[DD-r2SCAN] 4H-silicon carbide (P6_3mc), substitutional Mg on the Si site complexed with an interstitial H atom, in its lowest form at each charge (remark: not checked against measurements): Ω_rel for q = -1 with EF at the valence-band maximum = 10.1 Å^3, defect relaxation volume in charge state -1 at EF = E_CBM = 9.7 Å^3, change in formation energy per unit tensile biaxial strain in the (001) plane for charge state -1 with the Fermi level at the valence band maximum = -268 meV/%, dE_f/dε for uniaxial stress ∥ [100] (ε > 0 in tension, q = -1, EF = E_VBM, min. over orientations) = -116 meV/%, maximum strain derivative of the defect formation energy over orientations, uniaxial tension along [100], charge state -1, Fermi level at the VBM = -102 meV/%
[DD-r2SCAN] zinc-blende CdTe (F-43m), vacancy of Cd next to interstitial H, in its lowest form at each charge (remark: not checked against measurements): Ω_rel for q = +1 with EF at the valence-band maximum = 9.7 Å^3, defect relaxation volume in charge state +1 at EF = E_CBM = 23.0 Å^3, biaxial strain coefficient of the defect formation energy ((001) plane, tensile positive), lowest value over all orientations, charge state +1, Fermi energy at the valence-band edge = -47 meV/%, biaxial strain coefficient of the defect formation energy ((001) plane, tensile positive), highest value over all orientations, charge state +1, Fermi energy at the valence-band edge = 43 meV/%, dE_f/dε for uniaxial stress ∥ [110] (ε > 0 in tension, q = +1, EF = E_VBM, min. over orientations) = -28 meV/%, maximum strain derivative of the defect formation energy over orientations, uniaxial tension along [110], charge state +1, Fermi level at the VBM = 35 meV/%
[DD-r2SCAN] wurtzite ZnO (P63mc), Na on Zn's site next to S on O's site, in its lowest form at each charge (remark: not checked against measurements): Ω_rel for q = +1 with EF at the valence-band maximum = 17.5 Å^3, defect relaxation volume in charge state +1 at EF = E_CBM = 20.0 Å^3, change in formation energy per unit tensile biaxial strain in the (001) plane for charge state +1 with the Fermi level at the valence band maximum = -130 meV/%, dE_f/dε for uniaxial stress ∥ [100] (ε > 0 in tension, q = +1, EF = E_VBM, min. over orientations) = -83 meV/%, maximum strain derivative of the defect formation energy over orientations, uniaxial tension along [100], charge state +1, Fermi level at the VBM = 34 meV/%
[hybrid DFT (HSE06)] cubic boron arsenide, substitutional C on the As site complexed with substitutional Si on the B site, in its lowest form at each charge (remark: not checked against measurements): relaxation volume of the defect with charge 0 = -4.9 Å^3, biaxial strain coefficient of the formation energy, (001) plane, tensile strain positive, charge state q = 0 = 68 meV/%, strain sensitivity of the defect formation energy under [110] uniaxial tensile stress, signed minimum over orientations (q = 0) = 28 meV/%, strain sensitivity of the defect formation energy under [110] uniaxial tensile stress, signed maximum over orientations (q = 0) = 39 meV/%
[DFT (r2SCAN)] bixbyite indium oxide (Ia-3), substitutional Hf on the In site complexed with a native O interstitial, in its lowest form at each charge (remark: the pair may not be bound; not checked against measurements): Ω_rel for q = +2 with EF at the valence-band maximum = 8.9 Å^3, defect relaxation volume in charge state +2 at EF = E_CBM = 19.7 Å^3
[hybrid DFT (HSE06)] wurtzite aluminum nitride, substitutional C on the N site complexed with substitutional Y on the Al site, in its lowest form at each charge (remark: not checked against measurements): Ω_rel for q = +3 with EF at the valence-band maximum = 18.9 Å^3, defect relaxation volume in charge state +3 at EF = E_CBM = 39.9 Å^3, change in formation energy per unit tensile biaxial strain in the (001) plane for charge state +3 with the Fermi level at the valence band maximum = -211 meV/%, dE_f/dε for uniaxial stress ∥ [100] (ε > 0 in tension, q = +3, EF = E_VBM, min. over orientations) = -114 meV/%, maximum strain derivative of the defect formation energy over orientations, uniaxial tension along [100], charge state +3, Fermi level at the VBM = -26 meV/%
[hybrid DFT (HSE06)] wurtzite GaN (P63mc), Mn on Ga's site next to interstitial Be, in its lowest form at each charge (remark: not checked against measurements): Ω_rel for q = +2 with EF at the valence-band maximum = 8.6 Å^3, defect relaxation volume in charge state +2 at EF = E_CBM = 20.8 Å^3, change in formation energy per unit tensile biaxial strain in the (001) plane for charge state +2 with the Fermi level at the valence band maximum = -218 meV/%, dE_f/dε for uniaxial stress ∥ [100] (ε > 0 in tension, q = +2, EF = E_VBM, min. over orientations) = -76 meV/%, maximum strain derivative of the defect formation energy over orientations, uniaxial tension along [100], charge state +2, Fermi level at the VBM = -73 meV/%
[DD-r2SCAN] germanium-I, substitutional Al complexed with an interstitial H atom, in its lowest form at each charge: relaxation volume of the defect with charge 0 = 12.2 Å^3, minimum dE_f/dε over defect orientations for biaxial tensile strain in the (001) plane, charge state 0 = -75 meV/%, max. slope of formation energy vs. (001) biaxial tensile strain across orientational variants of the defect, charge 0 = -71 meV/%, strain sensitivity of the defect formation energy under [110] uniaxial tensile stress, signed minimum over orientations (q = 0) = -44 meV/%, strain sensitivity of the defect formation energy under [110] uniaxial tensile stress, signed maximum over orientations (q = 0) = -29 meV/%
[DFT (PBEsol)] CaF2 (Fm-3m), Ga on Ca's site next to a vacancy of Ca, in the lowest form on its migration path (remark: a rival form or path lies close; not checked against measurements): Ω_rel for q = -1 with EF at the valence-band maximum = 9.2 Å^3, defect relaxation volume in charge state -1 at EF = E_CBM = -1.6 Å^3
[DFT (r2SCAN)] HfO2 (Pca21), Sr on Hf's site next to Ti on Hf's site, in its lowest form at each charge (remark: the pair may not be bound; not checked against measurements): Ω_rel for q = -3 with EF at the valence-band maximum = 15.4 Å^3, defect relaxation volume in charge state -3 at EF = E_CBM = 10.0 Å^3
[hybrid DFT (HSE06)] alpha-Al2O3 (R-3c), interstitial Ir, in its lowest form at each charge (remark: the same atoms are lower as another defect; not checked against measurements): Ω_rel for q = +3 with EF at the valence-band maximum = 19.8 Å^3, defect relaxation volume in charge state +3 at EF = E_CBM = 44.4 Å^3, change in formation energy per unit tensile biaxial strain in the (001) plane for charge state +3 with the Fermi level at the valence band maximum = -24 meV/%, ∂E_form/∂ε for [100] uniaxial loading with free lateral relaxation, tensile strain positive, charge +3, Fermi energy at the VBM = -8 meV/%
[DFT (r2SCAN)] hexagonal La2O3 (P-3m1), F on O's site next to a vacancy of O, in its lowest form at each charge (remark: the spin is unsure; not checked against measurements): Ω_rel for q = -3 with EF at the valence-band maximum = 11.1 Å^3, defect relaxation volume in charge state -3 at EF = E_CBM = 10.2 Å^3